Computed values

| Compound | Symmetry | Case | Method | WF [eV] |
|---|---|---|---|---|
| A15 AuTa₃(100) surface | - | outermost layer Ta, subsurface Ta₂Au | r²SCAN | 3.87 |
| δ-Ni₃Nb(001) surface | - | outermost layer 2 Ni, subsurface Ni | r²SCAN | 4.84 |
| C15 lanthanum dialuminide(110) surface | - | outermost layer LaAl, subsurface Al | r²SCAN | 2.99 |
| GaCuRhCa₂(011) surface | Imm2 | outermost layer Ca, subsurface Rh | r²SCAN | 3.08 |
| Cu₃AsSeS₃(001) surface | Cm | outermost layer a half layer of SeS, subsurface CuAs | r²SCAN | 5.68 |
| LaCr4Al8 | I4/mmm | (110) surface, ending in LaCr2 over 2 Al | r²SCAN | 3.43 |
| Ir₅TiMg₂B₂(100) surface | P4/mbm | outermost layer Mg, subsurface Ir | r²SCAN | 4.51 |
| Zr₈C₅N₃(101̄1) surface | R3̄m | outermost layer a half layer of Zr, subsurface C₂N₂ | r²SCAN | 3.30 |
| Ir₂CeSi₂(101) surface | I4/mmm | outermost layer Si, subsurface Ir | r²SCAN | 4.84 |
| Zn₁₂Y(101) surface | I4/mmm | outermost layer a half layer of Zn, subsurface YZn₄ | r²SCAN | 4.03 |
| GaTa₂C(101̄1) surface | R3m | outermost layer Ta, subsurface C | r²SCAN | 3.96 |
| Cr₄GaS₈(100) surface | F4̄3m | outermost layer 2 S, subsurface Cr₂S₂ | r²SCAN | 5.72 |
| niobium dioxide (NbO₂) | C2/m | (001)-oriented surface, outermost layer O, subsurface Nb | r²SCAN | 5.15 |
| NiCu3 | Pm-3m | (110) surface, ending in 2 Cu over NiCu | r²SCAN | 4.62 |
| AlZn₂SrGe(011) surface | Imm2 | outermost layer Sr, subsurface Al | r²SCAN | 2.04 |
| GdMn4Al8 | I4/mmm | (101) surface, ending in half a plane of Al over Al and Mn2Al2 | r²SCAN | 4.29 |
| BaCrN3 | P21/m | (10-1) surface, ending in N over Ba | r²SCAN | 3.41 |
| NdCo2B2 | I4/mmm | (103) surface, ending in Co over NdB2 | r²SCAN | 3.72 |
| Nb₆O(010) surface | C2/m | outermost layer a half layer of Nb₂O, subsurface 2 Nb | r²SCAN | 3.58 |
| CoNbP(001) surface | Pnma | outermost layer Nb, subsurface P | r²SCAN | 3.87 |
| Tl₅Tb₃(110) surface | Cmcm | outermost layer Tl, subsurface Tb | r²SCAN | 3.83 |
| Heusler InMnCu₂(100) surface | - | outermost layer MnIn, subsurface 2 Cu | r²SCAN | 4.21 |
| ZnSbN(001) surface | Cm | outermost layer Sb, subsurface Zn, Zn, Sb and N | r²SCAN+rVV10 | 4.72 |
| MAB phase manganese aluminum boride(010) surface | - | outermost layer Al, subsurface Mn | r²SCAN | 3.91 |